With HSE06 ΔSCF on r2SCAN geometries, we obtain for Si-site Re (Re_Si) in beta-Si3N4 (charge -1, atom: Si with 4 N at 1.66 to 1.76 Å, 3.0 Å from the defect) (remark: such values missed their lab check; the frozen core may make Si's shifts 10 to 20% too large) a change in silicon 2p binding energy from its perfect-crystal value of -1.01 eV.
Calculations on a surface Si atom (bonded to 4 Si; 1.5 Å below the surface's top heavy atom; one of 8 alike) of clean Si(100)-p(2×2) surface with asymmetric dimers with r2SCAN+rVV10 yield a Si-Si bond length (min) of 2.33 Å and a longest Si-Si bond distance of 2.39 Å.
Calculations on CH2CCHC(CH2)O on a NiSi(010) surface terminated by both Ni and Si atoms (indexed with b < a < c) with rev-vdW-DF2 yield a sum of net atomic Bader charges over the adsorbate of -2.16 e, a work-function difference between the surface with and without the adsorbate, one adsorbate per 1.16 nm² of -0.51 eV and a maximum harmonic vibrational wavenumber of the adsorbate of 3148 1/cm.
Calculations on SnO2 (space group P42/mnm) with 1.56% of the O atoms replaced by F (8.6×10²⁰ cm⁻³) (neutral dopants in a periodic supercell, undoped r2SCAN lattice parameters, without SOC) with r²SCAN (remark: the same calculation in HSE06 missed its lab check) yield a calculated host band gap change from the same number of free electrons alone (jellium countercharge, no dopant atoms) of -0.005 eV, an increase in the absorption threshold energy on adding the same number of electrons to the undoped host in jellium of 1.276 eV, an optical mass of the pristine host at the same free-electron density with compensating jellium of 0.376 mₑ and an intraband plasma frequency of the pure host at equal electron doping with a homogeneous neutralizing background of 1.78 eV.
Calculations on a surface Co atom (bonded to 7 Si, and to Ti of the adsorbate; 0.4 Å below the adsorbate-free surface's top heavy atom) beside intact adsorbed TiCl4 on clean CoSi2(111) surface with Si–Co–Si trilayer termination (adsorbed at a surface density of 0.91 × 10¹⁴ per cm²) with r2SCAN ΔSCF on r2SCAN+rVV10 geometries (remark: its lab check passed, but had no case like this; at best metastable, as a reacted form is lower) yield an EB(Co 2p3/2) − EB(substrate Co 2p3/2) of 0.24 eV, an initial-state contribution to the substrate-referenced cobalt 2p3/2 binding-energy shift of 0.37 eV and a Co 2p3/2 XPS shift due to final-state effects, measured from the substrate's own peak of -0.13 eV.
With scalar-relativistic r2SCAN, we obtain for a pair of neutral Li and Ar atoms in vacuum (lowest electronic state found, interaction energy divided by the bare nuclear Coulomb repulsion) (remark: not checked against measurements) a screening function at r = 0.25 Å of 0.292, a screening function at r = 0.3 Å of 0.244, a screening function at r = 0.35 Å of 0.202, a screening function at r = 0.4 Å of 0.167, a screening function at r = 0.45 Å of 0.139 and a screening function at r = 0.5 Å of 0.117.
Calculations on gaseous SiMe3(NCO) (name: (isocyanato)trimethylsilane) with ωB97M-V//ωB97X-D3(BJ) yield a ΔE_relax (cation, neutral geometry → cation geometry) of -0.59 eV.
Calculations on Sr on B's site in h-BN (P63/mmc) (with the pure elements as reservoirs) with r2SCAN+rVV10 with HSE06 band edges (remark: not converged with the cell's size; not checked against measurements) yield a formation energy with the Fermi level at midgap of 5.96 eV and a preferred defect charge q with the electron chemical potential at mid-gap of -1 e.
Calculations on the reaction Si-N + NH3 → Si-NH2 + H-N of one molecule with one Si-N bond in Si36N22C28H54 model of a-SiCN:H at 39 at% H (at one 1.77 Å bond picked for a low transition state, with the attacked Si bonded to 2 N and 2 C, and the leaving N to 1 H and 2 Si at angles of 116° and 118° to the bond, at the transition state) with r2SCAN+rVV10 (remark: the glass is a bond-switching model) yield a Bader charge on Si at the site of attack of 2.90 e, an atoms-in-molecules (AIM) net charge of the leaving nitrogen of -1.79 e, a Bader charge q of the N from the incoming molecule of -1.46 e and a net Bader charge on the transferring H of 0.51 e.
Calculations on gaseous [MoH4]2 with PBE0-D3(BJ) yield a magnitude of the dipole moment of 0.90 D, a HOMO level of -7.06 eV, a calculated HOMO-LUMO separation of 3.95 eV, a zero-point vibrational energy of 143.6 kJ mol⁻¹, a standard molar entropy at 298 K of 341 J/(mol K) and a harmonic frequency of the mode with the highest IR intensity of 1816 1/cm.
With r2SCAN+rVV10, we obtain for tetragonal (P42/nmc) Hf0.5Zr0.5O2:Ga with Ga at a cation-site fraction of 6.25% and compensating V_O at an O-site fraction of 1.56% (-3% biaxial strain relative to the polar phase's (001) plane, lowest-energy orientation for this phase, one Hf15Zr15Ga2O63 SQS cell) a mean Born dynamical charge of Ga of 3.30 e, a mean Born dynamical charge of Hf of 5.24 e, a mean Born dynamical charge of Zr of 5.37 e and a mean Born dynamical charge of O of -2.63 e.
Calculations on Mn at the (11-22)[1-100] symmetric tilt grain boundary in hcp Ru (solute in place of Ru, solute density per area 4.23 nm⁻²) with r2SCAN + Landauer transport (remark: this method missed its lab check on pure metals' clean boundaries; the functionals differ widely on the added resistance; what a magnetic solute adds depends strongly on the functional; may not be converged) yield an AR_↑ of 1.12 fΩ m² and a RA of the spin-down channel alone of 1.21 fΩ m².
Calculations on an O atom (bonded to 2 Ge at 1.75 Å with an angle of 132°; 3.6 Å from the defect's centre; 1.0 Å into the Ge from the interface) at a Ge dangling bond (backed by two O and one Ge) (charge -1; 1.5 Å into the amorphous GeO2 from the interface) in a stack of GeO2 on Ge(001) (model 2) with HSE06 ΔSCF (remark: atoms' shifts narrowly missed their lab check; one small model of the interface) yield an O 1s core-level shift (CLS) referenced to the same atom in the defect-free cell of -0.36 eV.
With PBEsol on r2SCAN geometries, we obtain for Rh on Ta's site in amorphous TaN (mean over sites) (remark: not checked against measurements; a learned potential made the glass; sites were chosen for an easy hop of the host's atom) an Em (hop into adjacent Ta vacancy) of 0.34 eV.
Calculations on a single vacancy (V_Mo) in Mo (No. 229) with PBEsol + transition-state theory with r2SCAN vibrations (remark: the same calculation in r2SCAN missed its lab check on diffusion in compounds, but not in pure metals) yield a log10(D_defect / cm² s⁻¹) at 300 °C of -12.8.
Calculations on the gas-phase reaction MoCl5 + Si(OH)(OSiH3)3 → Mo(OSi(OSiH3)3)Cl4 + HCl (second reactant: a molecular model of a lone silanol; surface modeled: silica) with transition-state theory with Eckart tunneling on ωB97M-V//ωB97X-D3(BJ) (remark: not checked against measurements) yield a decadic logarithm of the fraction of reactive collisions in the infinite-pressure limit at 100 °C of -7.5, a decadic logarithm of the fraction of reactive collisions in the infinite-pressure limit at 200 °C of -7.6, a decadic logarithm of the fraction of reactive collisions in the infinite-pressure limit at 300 °C of -7.5 and a decadic logarithm of the fraction of reactive collisions in the infinite-pressure limit at 400 °C of -7.5.
Calculations on wurtzite AlN alloyed with Be and Ge at 16.7% and 16.7% of the cation sites, respectively (fully relaxed, single Al32Be8Ge8N48 SQS, single domain) with r2SCAN+rVV10 (remark: not checked against measurements) yield an e33 of 1.16 C/m², an e31 of -0.43 C/m², an e15 of -0.23 C/m² and a thin-film piezoelectric stress constant e31,f (clamped) of -0.73 C/m².
With rev-vdW-DF2, we obtain for CH2CHCH2 adsorbed on Si-terminated PtSi(011) (axes b < a < c) (remark: this method missed its lab check) an E_f (vs. CH4(g), H2(g)) of 1.71 eV.
Calculations on Co at the Cu/TaN coincidence phase boundary, (111) plane of Cu against the N-terminated (0001) plane of WC-type TaN (Γ = 1/0.66 atoms/nm², 4:3 interface supercell, twisted by 30°, TaN lattice strained -0.6% and -0.6%) with RPBE (remark: not checked against measurements; an idealized interface, with no sites tried inside the TaN) yield a solute segregation energy to the lowest-energy site from a substitutional site in bulk Cu (negative if bound) of -0.41 eV.
With HSE06 ΔSCF on r2SCAN+rVV10 geometries, we obtain for a surface O atom (bonded to H and 2 Al; donating an H bond to O; 2.5 Å below the adsorbate-free surface's top heavy atom) beside intact adsorbed TiBr4 on amorphous Al2O3 surface at a coverage of 7.2 OH per nm² (adsorbed at a surface density of 0.90 × 10¹⁴ per cm²) (remark: its lab check passed, but had no case like this; one small patch, and a learned potential made the glass; the surface is metastable, as it has a lower form; partly dissociated, with a bond stretched by over 18%; a bond of the surface opens) a binding energy Eb of the oxygen 1s level with respect to the vacuum level of the surface without adsorbates (calibrated to one measured line) of 537.90 eV and an EB(O 1s) − EB(substrate O 1s) of 1.90 eV.
Calculations on the reaction Ga-O + H2 → Ga-H + H-O of one molecule with one Ga-O bond in amorphous phase of InGaZnO4 (one representative 2.01 Å bond forming angles of 89°, 106° and 126° at O, with 5 O ligands on the attacked Ga and 2 Ga and 2 Zn on the leaving O) with r2SCAN+rVV10 (remark: barely checked against measurements; a learned potential made the glass; other bonds change too; probably about 0.2 eV too low, to judge by coupled cluster on molecules; the search is unsure in glasses with a metal; reducing the cations instead may be far more favourable) yield an E(TS) − E(free molecule) − E(empty glass) of 2.03 eV and a barrier to reaction from the molecule's energetically most favourable state beside the bond of 0.23 eV.
With RPBE-D3//r2SCAN+rVV10, we obtain for SiMe3(NHSiMe3) adsorbed on hydroxylated bixbyite Y2O3(111), with 3.1 bridging OH per nm² (coverage 0.52 per nm², intact) (remark: not checked against measurements) an energy of adsorption, negative when adsorption is favorable of -0.92 eV.
With scalar-relativistic ωB97M-V, we obtain for a pair of neutral Na and Ir atoms in vacuum (lowest-energy state found, classical scattering from the repulsive branch, as a function of c.m. collision energy) (remark: not checked against measurements) a momentum-transfer cross section at 100 eV of 3.60 Å², a momentum-transfer cross section at 300 eV of 2.20 Å², a momentum-transfer cross section at 1000 eV of 1.13 Å² and a momentum-transfer cross section at 3000 eV of 0.567 Å².
Calculations on Bi-doped InP (F-43m, 6.1×10²⁰ cm⁻³, 3.12% of P sites substituted) (neutral dopants in a periodic supercell, lattice constants fixed at the undoped r2SCAN+rVV10 values, without SOC) with TASK on r2SCAN geometries (remark: not checked against measurements) yield a calculated energy gap of the pure host crystal of 1.814 eV and a calculated minimum filled-to-empty band gap E_gap of the doped material across the Brillouin-zone sampling points of 1.684 eV.
Calculations on Ru substituting for Al at the coincidence interface of RuAl(110) with Si-terminated 3C-SiC(111) (one antisite atom per 1.64 nm², matched at 13:20 surface cells, rotated by 16.1°, SiC strained by 0.8% and -1.3%) with GGA-PBEsol (remark: the same calculation in r2SCAN missed its lab check; an idealized interface, with no sites tried inside the SiC; includes a transfer of charge that parted faces wouldn't have) yield a Rice–Wang cohesion change ΔW_sep per antisite atom on the SiC fracture surface (negative means embrittling, positive means strengthening) of 2.47 eV.
Calculations on one H2 molecule in amorphous HfO2 (at one cell's lowest site, centred 2.1 Å from the nearest atom of the undisturbed glass, closest contact H to O 1.97 Å, at rest) with r2SCAN+rVV10 (remark: a learned potential made the glass; for the intact gas, which may also react with the glass) yield a highest harmonic frequency from the guest-only partial Hessian of 4210 1/cm, a 2nd highest guest harmonic frequency in the frozen-host approximation of 960 1/cm, a 3rd highest harmonic frequency of the guest (host atoms fixed) of 700 1/cm, a 4th highest harmonic frequency of the guest (host atoms fixed) of 580 1/cm, a 5th highest harmonic frequency of the guest (host atoms fixed) of 380 1/cm and a 6th highest harmonic frequency of the guest (host atoms fixed) of 250 1/cm.
With PBE0-D3(BJ)//ωB97X-D3(BJ), we obtain for the gas-phase ion-pair formation e⁻ + Si(NMe2)(OMe)2 → Si(NMe2)(OMe)⁺ + OCH3⁻ + e⁻ (remark: not checked against measurements) a thermodynamic threshold (T = 0 K) of 9.23 eV.
Calculations on a Zn atom (bonded to 4 O; 2.46 Å from the defect) at interstitial H (charge +1; as a hydroxyl; nearest metals Zn at 2.5 Å, In at 2.6 Å, Ga at 2.6 Å, In at 3.3 Å and Ga at 3.4 Å) in amorphous In-Ga-Zn oxide (In:Ga:Zn = 4:2:3) with LAK on r2SCAN geometries (remark: such values missed their lab check; a learned potential made the glass; includes a lasting rearrangement of the glass; the sign means little, as η is near 1) yield a zinc-67 quadrupolar coupling C_Q of -27.7 MHz.
With r²SCAN, we obtain for O in the core of the Σ13 (431)[-111] STGB in FCC Cu (segregant areal density 1.02 nm^-2) (remark: this method missed its lab check) a ΔE_seg of the lowest-energy segregation site vs. the most stable bulk Cu site (negative = favourable) of -1.21 eV.
With r2SCAN+rVV10, we obtain for Al-substituted rutile TiO2 (8-f.u. supercell, 2 Al_Ti, 1 oxygen vacancy) (epitaxial (100) film at a biaxial strain of -2%, most stable of the arrangements tested, P1 structure) (remark: not checked against measurements) an O contribution to the valence band maximum of 0.97, a fraction of Ti character at the bottom of the conduction band of 0.88 and a fraction of O character at the bottom of the conduction band of 0.10.
Calculations on one Pd atom on a suspended 1H-MoS2 monolayer having a single upper-face S vacancy, with 2% biaxial tensile strain (landing site when arriving from above) with r2SCAN+rVV10 (remark: this method missed its lab check) yield a Δz from the sheet mid-plane (positive upward) of 1.82 Å.
Calculations on tetragonal (P42/nmc) ZrO2 with Al on 12.5% of the cation sites and W on 6.25% of the cation sites (stress-free, one quasi-random Zr26Al4W2O64 cell) with HSE (remark: not checked against measurements; the tetragonal cell is distorted, and is tetragonal only on average) yield a calculated band gap Eg (counting any defect levels) of 4.5 eV.